{"compound": "monoclinic hafnium oxide", "system": "V_O-N_O, charge 0, spin 1/2, on the O site with 4 Hf at a mean 2.20 Å and the O site with 3 Hf at a mean 2.08 Å, about C1 symmetry, nucleus: Hf with 7 O at 2.05 to 2.25 Å, 3.37 Å from the atom with the most spin", "method": "r²SCAN on HSE06 geometries", "remark": "hardly checked against measurements for such a metal; the orbital term is left out, and may be large; the isotropic part lacks core polarization", "isotropic ¹⁷⁷Hf hyperfine coupling a [MHz]": 17.3, "axial ¹⁷⁷Hf hyperfine coupling b (A∥ = a + 2b) [MHz]": 0.43}
{"compound": "HZO", "space_group": "Pc", "system": "La_Hf defect, polar orthorhombic phase, Hf and Zr in alternate (001) planes, charge +1, spin 1, about C1 symmetry, nucleus: Hf with 7 O at 2.01 to 2.24 Å, 2.2 Å from the atom with the most spin", "method": "PBEsol on HSE06 geometries", "remark": "a lower, rearranged state exists; the defect's images may have set the spin's place; the isotropic part lacks core polarization", "isotropic ¹⁷⁷Hf hyperfine coupling a [MHz]": -8.74, "axial ¹⁷⁷Hf hyperfine coupling b (A∥ = a + 2b) [MHz]": -0.21}